Relaxed structures from a DFT study of a Si dangling bond (backed by two Si and one O) near the interface of HfO2/SiO2 on Si(001) (model 2)

They can include metastable forms and reference structures, such as a clean host or a free molecule. Learned potentials proposed many of the starting structures, and made any amorphous part.

A reaction's end (H6Hf33NO130Si122, net moment 1 μB), relaxed in r2SCAN:
292
Lattice="10.8885 0 0 0 10.8885 0 -0.2638 -0.329 39.0348" pbc="T T T"
O 7.891 8.01 0.192
O 2.674 8.1 0.232
O 2.597 2.597 0.349
Si 7.295 1.646 0.614
Si 1.597 6.912 0.57
Si 8.967 9.196 0.556
Si 1.51 1.441 0.735
Si 8.902 3.465 0.704
Si 6.784 6.901 0.677
Si 3.775 9.219 0.726
Si 3.687 3.728 0.785
Si 10.717 8.037 1.723
Si 5.399 2.539 1.845
Si 10.697 2.556 1.941
Si 7.962 5.259 1.909
Si 2.557 5.337 2.049
Si 2.602 10.748 2.041
Si 8.024 10.783 2.028
Si 5.297 8.058 2.063
Si 9.392 6.664 3.196
Si 4.018 1.234 3.311
Si 6.617 3.942 3.317
Si 1.129 3.973 3.318
Si 1.143 9.362 3.258
Si 9.44 1.181 3.379
Si 3.947 6.661 3.39
Si 6.621 9.464 3.383
Si 2.574 2.61 4.62
Si 8.032 8.033 4.616
Si 8.016 2.58 4.659
Si 5.282 5.283 4.72
Si 10.688 5.337 4.67
Si 2.526 8.035 4.658
Si 10.758 10.707 4.717
Si 5.272 10.779 4.757
Si 1.234 1.232 6.012
Si 9.344 3.959 6.034
Si 1.182 6.675 6.029
Si 6.66 6.683 6.012
Si 3.879 9.394 6.049
Si 9.356 9.373 6.048
Si 6.657 1.252 6.063
Si 3.888 3.952 6.055
Si 5.271 2.603 7.399
Si 10.732 2.587 7.37
Si 2.536 5.332 7.411
Si 7.987 5.321 7.392
Si 5.27 8.029 7.382
Si 10.718 8.019 7.398
Si 2.547 10.77 7.409
Si 7.994 10.752 7.408
Si 1.174 9.399 8.749
Si 3.923 1.232 8.753
Si 9.355 1.241 8.755
Si 1.179 3.955 8.755
Si 6.612 3.982 8.755
Si 3.903 6.698 8.782
Si 9.344 6.676 8.752
Si 6.62 9.388 8.764
Si 2.57 2.604 10.095
Si 7.976 2.621 10.104
Si 5.264 5.328 10.138
Si 10.679 5.308 10.104
Si 7.988 8.026 10.126
Si 2.547 8.093 10.145
Si 10.676 10.719 10.103
Si 5.262 10.759 10.118
Si 1.182 1.206 11.371
Si 1.13 6.702 11.426
Si 6.623 1.239 11.455
Si 3.933 3.941 11.495
Si 9.297 3.999 11.497
Si 6.633 6.681 11.509
Si 9.312 9.387 11.522
Si 3.91 9.465 11.546
Si 10.694 2.531 12.682
Si 2.512 5.347 12.734
Si 7.935 -0.104 12.856
Si 2.503 -0.017 12.866
Si 5.307 2.563 12.876
Si 10.671 7.999 12.87
Si 5.311 8.08 12.864
Si 7.942 5.332 12.951
Si 1.134 3.915 13.94
Si 9.376 1.243 14.131
Si 3.884 6.681 14.088
Si 1.168 9.414 14.141
Si 3.819 1.393 14.294
Si 6.619 3.896 14.334
Si 6.578 9.494 14.317
Si 9.288 6.717 14.354
Si 10.494 4.938 15.351
Si 4.871 5.052 15.408
Si 2.739 8.234 15.394
Si 10.573 10.625 15.457
Si 8.306 2.716 15.605
Si 4.848 10.58 15.598
Si 8.23 8.473 15.679
Si 3.522 3.175 15.908
O 3.804 9.359 15.935
O 9.394 3.89 15.966
O 9.444 9.527 15.967
H 2.206 3.298 16.575
O 0.547 5.336 16.602
N 0.487 0.525 16.738
H 5.284 5.584 16.738
O 2.097 7.521 16.711
O 8.044 1.905 17.008
O 5.21 0.284 17.088
O 4.605 2.812 17.134
H 0.109 1.334 17.207
O 7.597 8.236 17.19
H 1.177 0.058 17.305
Si 1.229 6.437 17.512
Si 4.955 1.568 18.064
O 0.02 7.238 18.223
Si 7.824 1.327 18.516
O 2.181 5.59 18.526
O 7.87 10.584 18.498
Si 7.664 8.991 18.627
O 6.309 1.756 18.935
O 3.704 1.443 19.137
O 3.955 7.375 19.087
O 4.169 9.9 19.411
O 8.913 1.946 19.533
O 8.899 8.391 19.504
O 6.365 8.53 19.506
Si 10.409 7.791 19.64
Si 3.128 6.126 19.71
Si 4.798 8.498 19.885
Si 3.698 0.287 20.252
O 4.238 5.111 20.262
O 0.636 8.707 20.299
O 10.631 3.753 20.607
O 10.073 6.499 20.617
O 6.848 5.755 20.792
Si 9.801 2.359 20.85
O 2.09 6.506 20.931
O 2.297 -0.152 20.983
O -0.04 1.103 21.082
Si 5.477 5.072 21.306
O 4.315 8.323 21.444
O 4.66 0.631 21.489
O 5.627 3.523 21.701
Hf 8.342 6.657 21.711
Hf 2.022 8.451 21.748
O 7.076 10.431 21.732
Hf 0.352 5.203 21.878
Si 1.123 0.492 22.002
O 8.86 2.432 22.18
O 9.2 8.594 22.262
Si 5.778 0.182 22.522
O 6.908 7.92 22.656
Si 7.796 9.318 22.684
O 0.773 9.952 22.737
O 9.265 5.394 22.844
O 5.14 5.727 22.815
O 1.765 1.518 23.02
O 0.649 7.312 23.009
O 0.082 3.668 23.109
O 2.129 4.987 23.179
O 6.159 1.456 23.465
Hf 5.475 3.481 23.639
Hf 5.002 7.679 23.642
O 2.999 8.152 23.552
O 5.476 9.947 23.69
Hf 9.185 3.303 23.937
Hf 10.44 8.829 24.079
O 8.225 10.029 24.076
Hf 1.702 3.159 24.177
O 3.759 2.753 24.349
O 7.263 3.957 24.293
Hf 2.031 6.535 24.515
O 9.014 7.698 25.015
Hf 6.756 0.334 25.235
O -0.054 2.382 25.249
O 3.894 6.502 25.203
O 8.334 1.824 25.271
O 6.22 7.46 25.307
O 0.713 5.197 25.387
O 0.142 10.232 25.455
O 0.722 7.803 25.652
O 5.285 4.304 25.897
O 9.163 4.45 25.935
O 5.904 1.888 26.161
O 2.125 3.318 26.187
Hf 10.03 6.308 26.152
Hf 9.863 0.805 26.305
Hf 7.243 3.55 26.417
Hf 3.988 2.649 26.456
Hf 7.543 8.51 26.49
O 5.774 9.972 26.452
O 8.273 10.438 26.556
Hf 5.23 6.221 26.779
Hf 0.285 3.678 27.05
O 3.371 0.851 27.213
Hf 1.273 9.429 27.198
O 3.147 8.69 27.299
O 6.924 5.193 27.546
O 9.004 7.505 27.514
O 9.765 2.305 27.7
O 0.089 0.025 27.916
O -0.11 5.523 27.899
O 6.288 7.72 27.877
Hf 4.564 10.038 28.145
O 7.276 2.752 28.324
O 3.868 6.074 28.253
O 3.903 3.345 28.361
O 1.157 2.655 28.541
O 0.795 8.022 28.521
O 6.505 10.039 29.107
Hf 2.874 1.687 29.172
O 2.386 10.186 29.188
Hf 9.963 7.091 29.321
Hf 2.773 7.58 29.255
O 4.674 0.785 29.4
Hf 10.515 1.348 29.466
Hf 7.205 4.448 29.542
O 8.639 0.695 29.639
Hf 6.643 1.226 29.583
O 4.46 8.539 29.675
O 8.914 5.4 29.763
Hf 6.411 8.046 29.932
Hf 4.14 4.631 30.02
O 5.941 5.953 30.006
O 8.548 8.345 30.116
O 5.7 3.128 30.286
O 1.461 1.205 30.533
O 2.722 5.924 30.517
O 2.935 3.137 30.834
O 10.518 10.383 30.806
O -0.133 6.415 31.027
O 10.496 2.815 31.052
O 1.902 8.175 31.061
Hf 1.648 10.143 31.192
Hf 8.539 10.251 31.25
O 7.881 3.767 31.392
O 7.052 1.061 31.521
Hf 9.725 4.688 31.591
O 6.774 9.171 31.687
Hf 1.39 2.674 32.04
O 3.394 10.386 32.059
O 4.959 4.668 32.155
Hf 6.183 2.818 32.342
Hf 1.584 6.498 32.255
O 0.833 4.551 32.494
O 5.427 7.358 32.559
O 1.128 0.686 32.927
O 4.75 1.56 32.938
Si 6.192 8.685 33.132
Si 4.774 5.959 33.151
O 8.865 10.31 33.222
Si 4.205 0.098 33.309
O 9.013 5.38 33.283
O 3.214 6.223 33.364
O 0.6 7.599 33.576
O 5.284 9.856 33.774
O 6.61 3.309 34.198
O 7.417 8.388 34.159
Si 1.669 0.883 34.441
O 1.597 2.583 34.387
O 5.642 5.747 34.487
O 3.156 0.305 34.573
Si 8.552 9.508 34.593
Si 9.257 5.139 34.85
O 10.199 3.801 34.985
Si 0.053 7.64 35.081
Si 6.425 4.531 35.215
O 9.921 8.893 35.225
Si 0.807 3.551 35.52
O 10.063 6.353 35.515
O 0.747 0.377 35.654
O 1.639 4.889 35.748
O 7.899 4.98 35.704
O 7.886 10.375 35.81
O 1.349 7.544 36.088
O 5.499 4.248 36.51
Si 1.929 6.163 36.73
O 0.723 2.655 36.862
O 3.545 6.177 36.916
Si 0.204 1.121 36.999
O 9.49 1.088 37.075
Si 8.315 -0.015 37.284
Si 4.671 5.175 37.54
O 7.081 0.692 38.092
O 1.13 5.885 38.132
O 8.951 9.66 38.177
O 0.805 0.451 38.333
H 9.011 3.529 38.354
O 5.727 6.057 38.387
O 3.896 4.107 38.45
H 4.139 9.498 38.559

A reaction's end (H6Hf33NO130Si122, net moment 1 μB), relaxed in r2SCAN:
292
Lattice="10.8885 0 0 0 10.8885 0 -0.2638 -0.329 39.0348" pbc="T T T"
O 7.949 7.981 0.182
O 2.741 8.06 0.238
O 2.662 2.57 0.337
Si 9.021 9.171 0.544
Si 7.351 1.623 0.624
Si 1.65 6.886 0.577
Si 1.571 1.418 0.723
Si 8.969 3.434 0.706
Si 6.837 6.876 0.665
Si 3.843 9.183 0.724
Si 3.743 3.707 0.782
Si 10.775 8.016 1.718
Si 5.46 2.518 1.84
Si 10.767 2.527 1.944
Si 8.025 5.232 1.896
Si 2.669 10.721 2.024
Si 8.09 10.754 2.027
Si 2.616 5.307 2.053
Si 5.365 8.027 2.067
Si 9.46 6.633 3.187
Si 1.216 9.332 3.248
Si 4.088 1.2 3.299
Si 1.203 3.937 3.329
Si 6.691 3.912 3.31
Si 9.515 1.144 3.377
Si 4.019 6.624 3.39
Si 6.696 9.43 3.386
Si 2.659 2.57 4.622
Si 8.11 7.998 4.616
Si 8.093 2.548 4.651
Si 5.361 5.246 4.717
Si 10.758 5.308 4.668
Si 2.6 8.003 4.651
Si 10.839 10.671 4.714
Si 5.344 10.75 4.751
Si 1.323 1.187 6.009
Si 9.424 3.922 6.029
Si 1.261 6.643 6.026
Si 6.744 6.639 6.008
Si 9.444 9.333 6.047
Si 3.957 9.357 6.042
Si 6.738 1.218 6.055
Si 3.983 3.907 6.058
Si 10.824 2.549 7.352
Si 5.375 2.567 7.414
Si 2.621 5.288 7.394
Si 8.075 5.283 7.394
Si 5.351 7.985 7.366
Si 10.807 7.985 7.408
Si 2.632 10.724 7.414
Si 8.081 10.718 7.394
Si 4.017 1.189 8.748
Si 9.455 1.202 8.734
Si 1.27 3.912 8.741
Si 6.712 9.339 8.736
Si 6.728 3.942 8.782
Si 3.99 6.644 8.764
Si 9.438 6.629 8.758
Si 1.265 9.356 8.771
Si 2.66 2.564 10.081
Si 8.135 2.59 10.118
Si 5.351 5.292 10.137
Si 10.782 5.256 10.106
Si 2.638 8.012 10.145
Si 8.075 7.987 10.112
Si 5.364 10.701 10.092
Si 10.757 10.694 10.108
Si 1.265 1.189 11.37
Si 6.764 1.176 11.391
Si 4.011 3.902 11.484
Si 1.228 6.624 11.454
Si 6.729 6.644 11.501
Si 9.397 9.34 11.513
Si 4.019 9.381 11.507
Si 9.472 3.946 11.559
Si 0.016 2.524 12.812
Si 5.439 2.497 12.765
Si 2.6 5.277 12.792
Si 8.037 10.75 12.848
Si 2.584 10.772 12.769
Si 8.048 5.297 12.929
Si 10.741 7.942 12.86
Si 5.42 8.043 12.874
Si 9.497 1.188 14.131
Si 3.959 1.261 14.1
Si 4.006 6.628 14.1
Si 1.257 9.355 14.099
Si 6.721 3.817 14.245
Si 1.365 3.857 14.235
Si 6.662 9.491 14.329
Si 9.341 6.697 14.366
Si 4.953 4.898 15.328
Si 3.375 3.123 15.438
Si 10.536 4.938 15.387
Si 2.81 8.173 15.37
Si 8.374 2.667 15.546
Si 10.681 10.561 15.451
Si 4.87 10.554 15.55
Si 8.287 8.481 15.699
O 9.425 3.862 15.923
O 3.862 9.309 15.92
O 9.539 9.492 15.999
N 0.654 0.454 16.7
O 0.442 5.35 16.731
H 5.259 5.251 16.745
O 2.091 7.48 16.659
O 5.048 0.411 17.004
O 8.052 1.897 16.952
O 3.788 2.726 17.011
H 1.355 -0.037 17.236
H 0.265 1.219 17.235
O 7.574 8.336 17.189
Si 1.186 6.491 17.537
Si 4.643 1.697 17.92
O 0.018 7.373 18.218
H 0.725 2.972 18.281
Si 7.602 1.468 18.452
O 7.56 10.72 18.524
O 6.08 2.079 18.616
O 2.128 5.649 18.563
Si 7.582 9.108 18.622
O 3.887 7.458 19.107
O 3.583 1.499 19.164
O 8.899 8.624 19.443
O 4.182 9.981 19.433
O 6.334 8.531 19.52
O 8.651 2.041 19.556
Si 10.349 7.916 19.621
Si 3.071 6.204 19.736
Si 4.765 8.557 19.905
Si 3.642 0.347 20.267
O 4.179 5.183 20.275
O 0.586 8.792 20.313
O 10.469 3.821 20.587
O 9.97 6.608 20.574
Si 9.65 2.411 20.817
O 6.789 5.809 20.789
O 2.024 6.586 20.945
O 2.229 -0.105 20.972
O 10.736 1.164 20.999
Si 5.421 5.128 21.31
O 4.583 0.71 21.514
O 4.27 8.386 21.461
O 5.573 3.577 21.697
Hf 8.269 6.721 21.714
O 6.99 10.486 21.725
Hf 0.257 5.265 21.843
Hf 1.956 8.53 21.756
Si 1.014 0.563 21.939
O 8.781 2.46 22.196
O 9.126 8.656 22.238
Si 5.707 0.242 22.533
O 6.843 7.982 22.662
Si 7.729 9.382 22.672
O 0.673 10.039 22.714
O 9.206 5.463 22.832
O 5.088 5.779 22.819
O 1.662 1.609 22.938
O 0.577 7.384 23.001
O 0.009 3.738 23.082
O 2.053 5.047 23.149
O 6.109 1.512 23.471
Hf 5.417 3.532 23.636
Hf 4.936 7.735 23.643
O 2.932 8.222 23.561
O 5.416 10.008 23.704
Hf 9.13 3.346 23.936
Hf 1.637 3.217 24.141
Hf 10.371 8.893 24.065
O 8.181 10.096 24.054
O 3.694 2.79 24.322
O 7.211 4.004 24.286
Hf 1.965 6.586 24.496
O 8.954 7.754 25.01
Hf 6.711 0.381 25.234
O -0.109 2.431 25.223
O 3.829 6.546 25.189
O 8.282 1.871 25.277
O 6.16 7.51 25.305
O 0.655 5.243 25.367
O 0.101 10.281 25.441
O 0.664 7.851 25.646
O 5.224 4.344 25.873
O 9.109 4.496 25.932
Hf 9.975 6.355 26.14
O 5.848 1.93 26.158
O 2.069 3.363 26.158
Hf 9.822 0.847 26.295
Hf 3.925 2.683 26.433
Hf 7.184 3.592 26.405
Hf 7.487 8.551 26.494
O 5.736 10.015 26.454
O 8.234 10.476 26.544
Hf 5.173 6.26 26.763
Hf 0.242 3.724 27.038
O 3.317 0.886 27.195
Hf 1.235 9.464 27.179
O 3.109 8.721 27.289
O 6.86 5.228 27.536
O 8.952 7.538 27.512
O 9.736 2.342 27.69
O 0.06 0.064 27.901
O -0.146 5.57 27.881
O 6.233 7.754 27.874
Hf 4.526 10.066 28.145
O 3.822 6.106 28.242
O 7.252 2.788 28.309
O 3.864 3.379 28.34
O 1.125 2.699 28.528
O 0.757 8.064 28.512
O 6.469 10.066 29.102
Hf 2.838 1.719 29.154
Hf 2.733 7.612 29.245
O 2.363 10.222 29.18
Hf 9.93 7.127 29.313
O 4.645 0.826 29.374
Hf 10.486 1.382 29.453
Hf 7.173 4.482 29.53
O 8.612 0.719 29.617
Hf 6.617 1.257 29.564
O 8.884 5.432 29.749
O 4.421 8.567 29.673
Hf 6.372 8.075 29.932
Hf 4.109 4.659 30.004
O 5.906 5.983 29.997
O 8.515 8.376 30.11
O 5.673 3.158 30.267
O 1.431 1.237 30.519
O 2.695 5.954 30.505
O 2.908 3.166 30.822
O 10.492 10.416 30.791
O 10.467 2.843 31.045
O -0.16 6.444 31.016
O 1.866 8.205 31.052
Hf 1.625 10.175 31.181
Hf 8.514 10.281 31.237
O 7.853 3.803 31.378
O 7.033 1.092 31.501
Hf 9.7 4.716 31.578
O 6.749 9.206 31.681
Hf 1.365 2.701 32.029
O 3.378 10.409 32.043
O 4.935 4.689 32.143
Hf 1.564 6.521 32.245
Hf 6.16 2.845 32.325
O 0.812 4.576 32.481
O 5.421 7.378 32.545
O 1.111 0.707 32.913
O 4.737 1.578 32.925
Si 4.76 5.981 33.138
Si 6.18 8.707 33.125
O 8.855 10.325 33.21
Si 4.191 0.116 33.294
O 9.01 5.393 33.283
O 3.201 6.255 33.348
O 0.596 7.611 33.581
O 5.265 9.872 33.767
O 7.407 8.408 34.149
O 6.606 3.33 34.176
Si 1.658 0.901 34.425
O 1.585 2.6 34.373
O 5.63 5.764 34.472
O 3.144 0.324 34.557
Si 8.551 9.52 34.583
Si 9.254 5.153 34.85
O 10.195 3.814 34.993
Si 0.053 7.648 35.086
Si 6.419 4.549 35.196
O 9.918 8.902 35.215
Si 0.806 3.563 35.518
O 10.061 6.363 35.52
O 0.743 0.387 35.639
O 1.644 4.899 35.742
O 7.891 4.998 35.694
O 7.898 10.384 35.808
O 1.35 7.547 36.094
O 5.5 4.254 36.49
Si 1.942 6.166 36.729
O 0.736 2.66 36.858
O 3.56 6.178 36.914
Si 0.224 1.123 36.998
O 9.512 1.081 37.089
Si 8.343 -0.029 37.285
Si 4.691 5.179 37.535
O 7.112 0.667 38.105
O 1.158 5.875 38.136
O 8.988 9.639 38.162
O 0.847 0.446 38.318
H 9.081 3.494 38.355
O 5.761 6.053 38.376
O 3.931 4.108 38.452
H 4.211 9.448 38.552

A reaction's end (H6Hf33NO130Si122, net moment 1 μB), relaxed in HSE06:
292
Lattice="10.8885 0 0 0 10.8885 0 -0.2638 -0.329 39.0348" pbc="T T T"
O 7.955 7.973 0.218
O 2.733 8.064 0.286
O 2.671 2.571 0.376
Si 1.647 6.89 0.625
Si 9.021 9.164 0.58
Si 7.359 1.62 0.667
Si 6.839 6.873 0.695
Si 1.581 1.42 0.751
Si 8.97 3.428 0.756
Si 3.752 3.705 0.822
Si 3.84 9.181 0.762
Si 10.772 8.015 1.761
Si 5.466 2.514 1.877
Si 8.023 5.231 1.931
Si 10.774 2.52 1.977
Si 2.619 5.305 2.087
Si 5.366 8.023 2.097
Si 2.67 10.721 2.057
Si 8.093 10.747 2.062
Si 9.46 6.628 3.22
Si 4.093 1.195 3.329
Si 6.694 3.909 3.343
Si 1.216 9.332 3.28
Si 9.521 1.137 3.405
Si 1.207 3.932 3.359
Si 4.023 6.621 3.421
Si 6.697 9.424 3.416
Si 2.664 2.567 4.647
Si 8.111 7.994 4.643
Si 8.099 2.543 4.673
Si 5.363 5.242 4.745
Si 10.76 5.302 4.693
Si 2.602 8.001 4.675
Si 10.841 10.668 4.744
Si 5.346 10.744 4.777
Si 1.327 1.186 6.031
Si 1.263 6.638 6.045
Si 6.746 6.635 6.032
Si 6.742 1.214 6.074
Si 3.986 3.902 6.082
Si 9.427 3.917 6.053
Si 9.445 9.329 6.07
Si 3.958 9.352 6.065
Si 10.83 2.547 7.371
Si 5.38 2.562 7.429
Si 2.623 5.285 7.409
Si 8.077 5.278 7.412
Si 5.351 7.979 7.385
Si 10.807 7.979 7.423
Si 2.633 10.721 7.431
Si 8.082 10.713 7.41
Si 9.458 1.198 8.741
Si 6.715 9.331 8.748
Si 4.02 1.184 8.757
Si 1.274 3.913 8.758
Si 6.73 3.935 8.796
Si 3.991 6.636 8.777
Si 9.439 6.625 8.771
Si 1.27 9.347 8.78
Si 2.673 2.568 10.082
Si 8.145 2.589 10.118
Si 5.348 5.28 10.141
Si 10.785 5.257 10.111
Si 2.64 8.007 10.145
Si 8.074 7.978 10.116
Si 5.361 10.692 10.088
Si 10.754 10.682 10.101
Si 1.267 1.184 11.341
Si 6.758 1.177 11.369
Si 4.016 3.896 11.498
Si 1.232 6.624 11.456
Si 6.725 6.632 11.498
Si 9.395 9.337 11.508
Si 4.023 9.37 11.501
Si 9.474 3.949 11.558
Si 2.598 -0.108 12.722
Si 5.452 2.494 12.743
Si 0.037 2.531 12.766
Si 2.603 5.269 12.772
Si 10.725 7.938 12.837
Si 8.015 10.731 12.804
Si 8.047 5.287 12.912
Si 5.411 8.028 12.855
Si 9.455 1.227 14.042
Si 1.299 9.333 14.04
Si 3.978 1.243 14.062
Si 3.998 6.617 14.086
Si 1.387 3.837 14.205
Si 6.729 3.804 14.231
Si 9.342 6.681 14.343
Si 6.66 9.472 14.297
Si 10.57 10.477 15.218
Si 4.962 4.89 15.294
Si 10.547 4.918 15.341
Si 3.403 3.116 15.366
Si 2.822 8.165 15.353
Si 8.383 2.675 15.521
Si 4.878 10.531 15.502
Si 8.273 8.447 15.656
O 9.456 3.839 15.919
O 3.853 9.312 15.912
O 9.529 9.481 15.989
H 1.164 1.05 16.592
O 2.066 7.514 16.646
H 5.278 5.245 16.709
O 0.457 5.352 16.678
N 0.416 0.39 16.803
O 8.129 1.861 16.932
O 5.076 0.395 16.955
O 3.753 2.675 16.957
O 7.582 8.325 17.16
H 10.579 0.906 17.303
H 0.792 10.574 17.436
Si 1.185 6.483 17.5
Si 4.655 1.679 17.856
O 0.01 7.346 18.199
Si 7.61 1.456 18.416
O 6.095 2.078 18.542
O 2.128 5.639 18.521
O 7.581 10.708 18.499
Si 7.577 9.093 18.59
O 3.607 1.473 19.114
O 3.901 7.42 19.067
O 8.892 8.604 19.414
O 4.142 9.947 19.383
O 8.661 2.016 19.529
O 6.321 8.538 19.484
Si 10.339 7.888 19.598
Si 3.068 6.182 19.698
Si 4.749 8.537 19.861
Si 3.643 0.325 20.221
O 4.166 5.162 20.259
O 0.572 8.783 20.272
O 10.465 3.797 20.564
O 9.956 6.596 20.56
Si 9.646 2.395 20.802
O 6.773 5.795 20.776
O 2.223 -0.103 20.927
O 2.015 6.572 20.899
O 10.741 1.152 20.971
Si 5.407 5.111 21.292
O 4.243 8.372 21.411
O 4.59 0.672 21.463
O 5.563 3.563 21.681
Hf 8.254 6.705 21.696
Hf 1.953 8.505 21.717
O 6.987 10.468 21.736
Hf 0.242 5.24 21.824
Si 1.018 0.549 21.912
O 8.78 2.434 22.176
O 9.098 8.647 22.249
Si 5.685 0.21 22.516
O 6.819 7.95 22.639
Si 7.691 9.351 22.686
O 0.68 10.021 22.68
O 9.2 5.443 22.797
O 5.074 5.755 22.802
O 1.656 1.589 22.919
O 0.574 7.366 22.969
O -0.005 3.714 23.064
O 2.026 5.028 23.126
O 6.063 1.481 23.458
O 2.919 8.185 23.514
Hf 5.407 3.527 23.619
Hf 4.921 7.722 23.631
O 5.373 9.97 23.666
Hf 9.119 3.324 23.922
Hf 10.38 8.864 24.04
Hf 1.617 3.197 24.125
O 8.097 10.035 24.093
O 3.679 2.813 24.316
O 7.203 3.98 24.267
Hf 1.96 6.567 24.47
O 8.961 7.725 24.976
Hf 6.688 0.392 25.231
O -0.126 2.415 25.207
O 3.818 6.558 25.181
O 8.273 1.858 25.265
O 6.146 7.516 25.285
O 0.653 5.227 25.356
O 0.067 10.25 25.429
O 0.658 7.827 25.606
O 5.222 4.376 25.854
O 9.098 4.484 25.901
O 5.83 1.968 26.119
O 2.048 3.339 26.143
Hf 9.977 6.34 26.126
Hf 9.813 0.834 26.294
Hf 3.927 2.748 26.421
Hf 7.176 3.603 26.393
Hf 7.513 8.559 26.436
O 5.716 10.044 26.445
O 8.219 10.487 26.545
Hf 5.172 6.294 26.766
Hf 0.227 3.706 27.026
O 3.099 8.796 27.229
Hf 1.204 9.425 27.177
O 3.352 0.98 27.267
O 6.844 5.229 27.528
O 8.975 7.555 27.476
O 9.74 2.324 27.683
O 6.286 7.771 27.833
O 0.072 0.061 27.888
O 10.698 5.536 27.862
Hf 4.494 10.127 28.136
O 7.233 2.794 28.298
O 3.877 3.505 28.325
O 3.834 6.207 28.257
O 1.118 2.72 28.533
O 0.748 7.994 28.472
O 6.466 10.121 29.076
Hf 2.903 1.898 29.182
O 2.317 10.028 29.203
Hf 9.923 7.112 29.303
Hf 2.722 7.724 29.283
O 4.612 0.838 29.435
Hf 10.518 1.377 29.457
Hf 7.17 4.488 29.522
Hf 6.611 1.271 29.578
O 4.467 8.614 29.638
O 8.619 0.766 29.655
O 8.875 5.437 29.758
Hf 6.415 8.135 29.871
Hf 4.136 4.789 30.018
O 5.941 6.032 29.988
O 8.551 8.424 30.075
O 5.656 3.199 30.263
O 1.514 1.249 30.496
O 2.722 6.049 30.532
O 2.902 3.279 30.813
O 10.505 10.488 30.814
O 10.5 2.838 31.046
O -0.163 6.427 31.008
O 1.808 8.227 31.099
Hf 1.634 10.196 31.202
Hf 8.526 10.319 31.267
O 7.851 3.791 31.361
O 7.01 1.103 31.515
Hf 9.701 4.705 31.58
O 6.787 9.178 31.677
Hf 1.387 2.724 32.032
O 4.959 4.758 32.137
O 3.377 10.383 32.079
Hf 6.141 2.878 32.322
Hf 1.548 6.527 32.267
O 0.801 4.578 32.486
O 5.364 7.44 32.631
O 1.146 0.752 32.924
O 4.677 1.629 32.863
Si 6.185 8.747 33.136
Si 4.746 6.015 33.174
O 8.854 10.344 33.237
Si 4.197 0.157 33.287
O 9.01 5.356 33.291
O 3.178 6.229 33.368
O 0.581 7.589 33.614
O 5.326 9.97 33.746
O 6.551 3.326 34.185
O 7.401 8.438 34.167
Si 1.684 0.936 34.444
O 1.594 2.629 34.397
O 5.616 5.764 34.497
O 3.173 0.37 34.567
Si 8.549 9.536 34.611
Si 9.243 5.138 34.862
O 10.198 3.815 35.019
Si 0.034 7.638 35.115
Si 6.394 4.542 35.215
O 9.915 8.903 35.226
O 10.022 6.364 35.531
Si 0.804 3.569 35.551
O 0.775 0.403 35.651
O 7.877 4.965 35.691
O 1.628 4.906 35.789
O 7.906 10.388 35.844
O 1.323 7.538 36.128
O 5.483 4.262 36.514
Si 1.928 6.169 36.778
O 0.736 2.659 36.879
Si 0.244 1.118 37.018
O 3.545 6.174 36.96
O 9.536 1.059 37.11
Si 8.355 -0.034 37.324
Si 4.687 5.182 37.572
O 7.134 0.674 38.143
O 1.146 5.887 38.182
O 8.988 9.631 38.199
O 0.873 0.453 38.338
H 9.077 3.481 38.403
O 5.763 6.054 38.403
O 3.95 4.107 38.497
H 4.202 9.443 38.586
